compound, space group, system, method, remark, γ_surf [J/m2]
rhombohedral ordered InP0.25As0.75 (11-20), "R-3m, rhombohedral", 7.9 Å thick film, PBEsol, -, 0.61
orthorhombic Au8 Hf2 Zn1 (010), "Immm, orthorhombic", 9.8 Å thick film, r²SCAN, "doubtful: the cells may differ in a second way, such as a distortion that only some of them made, so their differences needn't come from the stated change", 1.25
hexagonal Ge2 Ru3 Sc3 Si1 (10-10), "P-62m, hexagonal", 6.0 Å thick film, HSE06, doubtful: it includes the strain energy of another functional's geometry, 2.19
K2NaScF6, I4/m, "(100) surface, 11.9 Å film", r²SCAN, -, 0.69